DFT results

According to DFT-HSE06, PbSr2 [#62] has a computed band gap of 0.3 eV.

According to DFT-r2SCAN, PtSiY2 [#38] has a magnetic moment of 0.0 μB per atom.

At the r²SCAN+rVV10, against HSE06's band edges level, Ge on Se's site in Mg4CdSe5 [P3m1] shows a defect's donor level, below the conduction-band bottom of 1.59 eV, a defect's acceptor level, above the valence-band top of 1.26 eV, a defect's deepest level, from the nearer band edge of 1.26 eV, a peak of the defect's emission of 0.00 eV and a defect's classical barrier to capture of 0.00 eV.

At the DFT-r2SCAN level, La2W3O12 [C2/c] shows a density of 6.56 g/cm³, an energy above competing phases of -1 meV/atom and a cohesive energy of 6.74 eV/atom. As measured, La2W3O12 (C2/c) has a density of 6570 kg/m³.

According to HSEsol, As4HgMgSi2 [#82] has a magnetic moment of 0.0 μB per atom.

At the DFT-r2SCAN level, Pt3Sb4U3 [#220] shows a volume of 23 Å³ per atom.

At the DFT-r2SCAN level, CeNi5B2 [Immm] shows a bulk modulus of 195 GPa.

At the DFT-r2SCAN level, Ni3Np2P4 [#115] shows a density of 9.21 g/cm³, an energy above competing phases of -2 meV/atom, a cohesive energy of 5.05 eV/atom and a states at Fermi level of 0.40 per eV per atom.